Calculated properties

LDA gives Ca4GeS5 in I4 a cell volume per atom of 21 Å^3/atom.
PBEsol gives ZnGa2Po4 in I-42m a heat of formation of -0.1 eV per atom.
HSE06 predicts that the (100) surface of TiGeO4 in C2/m (slab thickness = 4.7 Å) has a VBM depth below vacuum of 7.3 eV.
r²SCAN+D3(BJ)-ATM predicts that a neutral Ga vacancy (14-fold site) in YGa3Al2 in P-3m1 (36-atom supercell, referenced to the pure elements) (remark: doubtful: it includes the strain energy of another functional's geometry) has a formation energy E_f of 0.9 eV.
LDA gives a neutral Ba vacancy in Ba2Pd3AgIn4 in C222 (30-atom supercell, referenced to the pure elements) (remark: doubtful: it includes the strain energy of another functional's geometry) a formation energy E_f of 3.8 eV.
r2SCAN predicts that Al at the Sn position in Pb4SnS4Se in C2 (1 of 5 replaced) (remark: doubtful: the cells may differ in a second way, such as a distortion that only some of them made, so their differences needn't come from the stated change) has a change in cell volume per atom of 0.071 %.
optPBE-vdW predicts that Mn6Fe3Co2Ge in Cmmm (remark: doubtful: it includes the strain energy of another functional's geometry) has an energy of mixing ΔE_mix (reference states: Mn6Co5Ge and Mn6Fe5Ge, both in space group Cmmm) of 7.509 meV/atom.
r2SCAN gives Pt at the Ca position in CaGeO3 perovskite in Pnma (1 of 8 replaced) a calculated largest gap near E_F of 1.122 eV and a calculated E_gap (HOMO-LUMO) of 1.122 eV.
PBEsol+SOC predicts that C15 SmRh2 has a mean density of states in a window of roughly ±0.4 eV centred on E_F of 2.814 states/eV per atom, a largest local magnetic moment (spin contribution) of 5.298 μB and a maximum on-site orbital magnetic moment (absolute value) of 2.075 μB.
r2SCAN predicts that MgNi4P2 in R-3m has a cell volume per atom of 13 Å^3/atom.
MACE-MPA-0 (machine-learned potential) gives Na3Li3Zn2NiO6 in P31m a cell volume per atom of 11 Å^3/atom.
PBEsol gives the (0001) surface of MnFe3 in P63/mmc (slab thickness = 9.7 Å) (remark: doubtful) a surface formation energy of 3.2 J m⁻².
HSE06 gives EuCuSb in P63/mmc a mean density of states in a window of roughly ±0.4 eV centred on E_F of 0.066 states/eV per atom, a spin polarization P close to the Fermi level of 75.73 % and a largest local magnetic moment (spin contribution) of 6.971 μB.
PBEsol predicts that Ca2GeS4 in Fddd (remark: without LO-TO splitting) has a maximum zone-center phonon frequency (no LO-TO splitting) of 403 cm⁻¹.
r2SCAN predicts that La2NiGaSi2 in Imm2 has a mean density of states in a window of roughly ±0.2 eV centred on E_F of 0.536 states/eV per atom.
SevenNet-0 (machine-learned potential) predicts that a neutral Ir vacancy in SrRu2IrGa4 in R-3m (32-atom supercell, referenced to the pure elements) has a formation energy E_f of 0.7 eV.
r2SCAN predicts that TaWMoSe6 in Cm has a mean density of states in a window of roughly ±0.2 eV centred on E_F of 0.359 states/eV per atom.
r²SCAN+D3(BJ) predicts that Ti6ZnAs2 in P-62m has a mean density of states in a window of roughly ±0.2 eV centred on E_F of 0.650 states/eV per atom.
r²SCAN+rVV10 gives a neutral Sb vacancy in Ni9Si2Sb in P4/mmm (48 atoms per supercell) a mean density of states in a window of roughly ±0.4 eV centred on E_F of 0.734 states/eV per atom.
r2SCAN gives the (100) surface of Pd2PtSn2 in Cmc21 (slab thickness = 6.5 Å) a surface formation energy of 1.2 J m⁻².
r²SCAN+D3(BJ) gives NbMo2SSe5 in Cm a cell volume per atom of 20 Å^3/atom.
HSE06 gives the (010) surface of HgZnS2 in Cm (slab thickness = 9.8 Å) an EA of 4.2 eV.
r2SCAN predicts that Al2BP2As in I-4m2 has a heat of formation of -0.4 eV per atom.
PBEsol predicts that a neutral Ag-on-Zn antisite defect (site 3 of 3) in Sr2AgZn4Ga3 in P-4m2 (30 atoms per supercell) has a mean density of states in a window of roughly ±0.4 eV centred on E_F of 0.424 states/eV per atom.